Simulation summary

With DFT (PBEsol), we obtain for Zr3HfC3N (#160) (ε_biax = +0.8% in the (11-20) plane) a density of states N(E) averaged over approximately E_F ± 0.2 eV of 0.162 states/eV per atom, a strain energy per atom of 2.577 meV/atom and an average in-plane stress (tensile positive) of 4.261 GPa.

Calculations on TaVSe4 (#187) (ε_biax = -3% in the (0001) plane) with DFT-LDA yield a density of states N(E) averaged over approximately E_F ± 0.2 eV of 0.899 states/eV per atom, a spin polarisation near the Fermi level of -7.15 % and a highest spin magnetic moment among all atomic sites of 0.396 μB.

With DFT (PBE), we obtain for a sheet of VO2 a density of states N(E) averaged over approximately E_F ± 0.2 eV of 0.466 states/eV per atom, a spin polarisation near the Fermi level of -67.88 % and a highest spin magnetic moment among all atomic sites of 0.746 μB.

Calculations on Li2ScTa (Pmm2) (+1.5% uniaxial strain along [100], other dimensions held) with vdW-DF2 (remark: doubtful: the average over energy may be far from the value at the Fermi level itself, and can even change the other way) yield a density of states N(E) averaged over approximately E_F ± 0.2 eV of 0.940 states/eV per atom.

Calculations on Zr4C3 (R-3m) with DFT-LDA yield a density of states N(E) averaged over approximately E_F ± 0.2 eV of 0.428 states/eV per atom.

Calculations on InAuNi (#194) with RPBE yield a density of states N(E) averaged over approximately E_F ± 0.2 eV of 0.605 states/eV per atom.

Calculations on Ni2CoFe3 (#47) with DFT (PBEsol) yield a density of states N(E) averaged over approximately E_F ± 0.2 eV of 0.899 states/eV per atom, a spin polarisation near the Fermi level of -59.58 % and a highest spin magnetic moment among all atomic sites of 2.625 μB.

Calculations on MnCoFe2 (#123) with DFT-LDA yield a density of states N(E) averaged over approximately E_F ± 0.2 eV of 1.383 states/eV per atom, a mean carrier speed at the Fermi energy of 2.037 10⁵ m/s, a spin polarisation near the Fermi level of -0.02 % and a highest spin magnetic moment among all atomic sites of 2.098 μB.

Calculations on PbC3 (P-4m2) (on the lattice of SnC3) with DFT (PBE) yield a density of states N(E) averaged over approximately E_F ± 0.2 eV of 0.037 states/eV per atom, a G_Hill of 104.6 GPa, an E_Hill of 273.1 GPa, a c11 of 384.5 GPa, a c12 of 112.6 GPa and a c13 of 167.8 GPa.

Calculations on GaCuS2 (#156) (ε_biax = -1% in the (0001) plane) with DFT (PBEsol) (remark: doubtful) yield a density of states N(E) averaged over approximately E_F ± 0.2 eV of 0.095 states/eV per atom and an average in-plane stress (tensile positive) of -1.586 GPa.

With DFT (PBEsol), we obtain for a nanosheet of VHfS2Se2 a density of states N(E) averaged over approximately E_F ± 0.2 eV of 0.458 states/eV per atom, a spin polarisation near the Fermi level of 64.90 % and a highest spin magnetic moment among all atomic sites of 1.018 μB.

With optB88-vdW, we obtain for WPBr (P-6m2) a density of states N(E) averaged over approximately E_F ± 0.2 eV of 0.834 states/eV per atom.

Calculations on Cu (Fm-3m) (-0.8% biaxial strain in the (001) plane) with r2SCAN meta-GGA yield a density of states N(E) averaged over approximately E_F ± 0.2 eV of 0.290 states/eV per atom and a mean carrier speed at the Fermi energy of 11.41 10⁵ m/s.

With revPBE, we obtain for Ag3Li2 (#139) (remark: doubtful: the k-mesh, or the interpolation on it, may be too coarse) a density of states N(E) averaged over approximately E_F ± 0.2 eV of 0.284 states/eV per atom.

Calculations on Cr4TaC5 (#166) (spin-restricted) with BLYP yield a density of states N(E) averaged over approximately E_F ± 0.2 eV of 0.829 states/eV per atom.

Calculations on Nb4CN2 (#139) with vdW-DF-cx yield a density of states N(E) averaged over approximately E_F ± 0.2 eV of 0.473 states/eV per atom.

With DFT-LDA, we obtain for Sc2YN3 (I4/mmm) a density of states N(E) averaged over approximately E_F ± 0.2 eV of 0.031 states/eV per atom.

Calculations on Mn2SeTe (P3m1) with DFT (PBE) (remark: not the ground state; doubtful) yield a density of states N(E) averaged over approximately E_F ± 0.2 eV of 0.282 states/eV per atom and a spin polarisation near the Fermi level of -40.28 %.

With vdW-DF-cx, we obtain for PtTe2 (#164) (cell parameters taken from VTe2) a density of states N(E) averaged over approximately E_F ± 0.2 eV of 0.660 states/eV per atom.

Calculations on Fe2Ti4O (#12) with PW91 (remark: doubtful) yield a density of states N(E) averaged over approximately E_F ± 0.2 eV of 0.922 states/eV per atom.

Calculations on Ti3HfSi2Ge2 (#25) with SCAN yield a density of states N(E) averaged over approximately E_F ± 0.2 eV of 0.463 states/eV per atom.

Calculations on HfN (F-43m) with DFT-LDA yield a density of states N(E) averaged over approximately E_F ± 0.2 eV of 0.320 states/eV per atom and a mean carrier speed at the Fermi energy of 7.387 10⁵ m/s.

Calculations on InPd2Ni (#216) with LAK yield a density of states N(E) averaged over approximately E_F ± 0.2 eV of 0.457 states/eV per atom and a mean carrier speed at the Fermi energy of 5.653 10⁵ m/s.

With DFT (PBE), we obtain for Ru2LaNaO6 (#38) (ε_biax = +3% in the (001) plane) a density of states N(E) averaged over approximately E_F ± 0.2 eV of 0.551 states/eV per atom, a spin polarisation near the Fermi level of -0.36 %, a highest spin magnetic moment among all atomic sites of 0.467 μB, a strain energy per atom of 19.95 meV/atom and an average in-plane stress (tensile positive) of 8.890 GPa.

With DFT (PBE), we obtain for Mg3NiC4 (Immm) a density of states N(E) averaged over approximately E_F ± 0.2 eV of 0.347 states/eV per atom.

Calculations on LaLuTi2O6 (P4/mmm) with DFT (PBE) yield a density of states N(E) averaged over approximately E_F ± 0.2 eV of 0.420 states/eV per atom.

Calculations on TiTa (Pm-3m) with DFT (PBEsol) yield a density of states N(E) averaged over approximately E_F ± 0.2 eV of 1.958 states/eV per atom, a mean carrier speed at the Fermi energy of 3.809 10⁵ m/s and an energy relative to the P-6m2 phase of -47.99 meV/atom.

With DFT (PBE), we obtain for Al4Ni3Pt (#123) (uniaxial strain ∥ [110]: -1.5%) a density of states N(E) averaged over approximately E_F ± 0.2 eV of 0.421 states/eV per atom.

With DFT (PBE), we obtain for NbV4C5 (#139) a density of states N(E) averaged over approximately E_F ± 0.2 eV of 0.564 states/eV per atom.

Calculations on CdMgNa2 (#194) with r2SCAN+SOC yield a density of states N(E) averaged over approximately E_F ± 0.2 eV of 0.513 states/eV per atom.

Calculations on B1 VC (at 3 GPa) with LDA (VWN) yield a density of states N(E) averaged over approximately E_F ± 0.2 eV of 0.546 states/eV per atom and a mean carrier speed at the Fermi energy of 4.785 10⁵ m/s.

Calculations on Re3B (#63) (at 6 GPa) with DFT (PBE) yield a density of states N(E) averaged over approximately E_F ± 0.2 eV of 0.547 states/eV per atom.